With GGA-PBEsol, we obtain for the band of the symmetric C-H stretch of CH3 bonded to C (3 modes per cell) at the reacting site after the step O-HfCl3* + tBuOH → O-HfCl2(OtBu)* + HCl (earlier: HfCl4 binds at O-H and loses Cl as HCl) on hydroxylated (101) face of α-cristobalite SiO₂ with 4.9 OH nm⁻² present as single silanols (computational cell 1.6 nm² in area) (remark: not checked against measurements; the product may have lower forms) an integrated IR absorption intensity per cell, polarised along the surface normal of 2.8 km/mol.